First-principles data

| Formula | System | Theory | Remark | X-ray absorption cross-section σ at O K-edge peak 1 of 2 [Mb] | O K-edge XAS peak cross-section (peak 2 of 2) [Mb] |
|---|---|---|---|---|---|
| amorphous-phase InGaZnO4 | O atom (neighbours Ga at 1.85 Å (which has 4 O), Zn at 2.11 Å (4 O), Zn at 2.14 Å (4 O), In at 2.17 Å (6 O)), quenched sample no. 2, free of defects, convolved with a 1 eV broadening function, energies calibrated on the observed peak of ZnO | LAK with a full core hole on r²SCAN geometries | not checked against measurements; a learned potential made the glass | 1.24 | 0.80 |